Task: estimate the r2SCAN result for NaIr5Zn2Al2As [I4/mmm].
Answer: formation enthalpy -0.59 eV per atom

Task: estimate the r2SCAN result for Sc7TiV7O28(CO4) [Fmm2].
Answer: formation enthalpy -3.00 eV per atom

Q: What does HSE06 give for AgSbO3 [R-3c]?
A: The formation enthalpy is -0.91 eV per atom.

Task: estimate the r²SCAN+rVV10 result for KAlSi [P4/nmm].
Answer: formation enthalpy -0.16 eV per atom

Task: estimate the HSEsol result for Ba4Ga2TiTeO12 [R-3m].
Answer: formation enthalpy -2.54 eV per atom

Q: What does r2SCAN give for Ba8Nb7O24 [P3m1]?
A: The formation enthalpy is -3.14 eV per atom.

Q: What does r2SCAN give for La3Mg2Ag4As6 [P31m]?
A: The formation enthalpy is -0.91 eV per atom.

Task: estimate the r2SCAN result for Ba3Au2Se2 [P-3m1].
Answer: formation enthalpy -1.58 eV per atom

Task: estimate the r²SCAN+rVV10 result for ScGaS3 [Pnma].
Answer: formation enthalpy -1.50 eV per atom

Task: estimate the r²SCAN+rVV10 result for BiSc2TaO8 [Imm2].
Answer: formation enthalpy -2.84 eV per atom

Task: estimate the r²SCAN+rVV10 result for CuHgZnAlTe4 [I-4].
Answer: formation enthalpy -0.37 eV per atom

Task: estimate the vdW-DF3-opt2 result for Li2(NH3)Te [C2/m].
Answer: formation enthalpy -0.64 eV per atom